First-principles data

Q: What does LAK give for magnesium iron aluminum silicide (Mg3FeAl9Si5) (P-62m) (r2SCAN structure)?
A: The average Fermi velocity is 5.64 ×10⁵ m/s.

Task: estimate the r2SCAN result for the Ca-Pt-In compound Ca2Pt2In (C2/c) (r2SCAN structure, axes b < c < a).
Answer: average Fermi velocity 5.24 ×10⁵ m/s

Q: What does PBEsol give for Laves phase CsBi2 (r2SCAN structure) (remark: without dispersion, so weakly bound layers or chains may lie too far apart)?
A: The average Fermi velocity is 10.2 ×10⁵ m/s.

Q: What does HSE06 give for triplatinum tetroxide (Pm-3n) (r2SCAN structure)?
A: The average Fermi velocity is 5.66 ×10⁵ m/s.

Q: What does LAK give for Cu2Mo3Se4 (P-1) (r2SCAN structure, axes a < b < c)?
A: The average Fermi velocity is 1.73 ×10⁵ m/s.

Task: estimate the PBEsol result for lanthanum tritelluride (Cmcm) (r2SCAN structure, axes a < c < b) (remark: without dispersion, so weakly bound layers or chains may lie too far apart).
Answer: average Fermi velocity 13.7 ×10⁵ m/s

Q: What does LAK give for lanthanum nickel phosphide (LaNiP) (P6_3/mmc) (r2SCAN structure)?
A: The average Fermi velocity is 3.21 ×10⁵ m/s.

Q: What does LAK give for AuCu3-type LuPt3 (r2SCAN structure)?
A: The average Fermi velocity is 5.43 ×10⁵ m/s.

Task: estimate the r2SCAN result for L12 ZrIr3 (Pm-3m) (r2SCAN structure).
Answer: average Fermi velocity 6.68 ×10⁵ m/s

Task: estimate the LAK result for 1H-CaAlSi (r2SCAN structure).
Answer: average Fermi velocity 7.37 ×10⁵ m/s

Task: estimate the r2SCAN + SOC result for Hf5NiSn3 (P63/mcm) (r2SCAN structure).
Answer: average Fermi velocity 3.00 ×10⁵ m/s

Q: What does PBEsol give for the Ni-Cu-Sn compound Ni2CuSn (Fm-3m) (r2SCAN structure) (remark: the lattice has imaginary phonons at 295 K in one or more functionals)?
A: The average Fermi velocity is 6.54 ×10⁵ m/s.

Q: What does r2SCAN give for MgAg2Cd (Fm-3m) (r2SCAN structure)?
A: The average Fermi velocity is 14.6 ×10⁵ m/s.

Q: What does HSE06 give for the Zr-Cu-Sn compound Zr5CuSn3 (P6_3/mcm) (r2SCAN structure)?
A: The average Fermi velocity is 3.31 ×10⁵ m/s.

Q: What does LAK give for the Sc-Cd compound ScCd7 (Cmcm) (r2SCAN structure, axes a < c < b)?
A: The average Fermi velocity is 6.79 ×10⁵ m/s.

Task: estimate the LAK result for δ-yttrium(II) hydride (r2SCAN structure).
Answer: average Fermi velocity 7.09 ×10⁵ m/s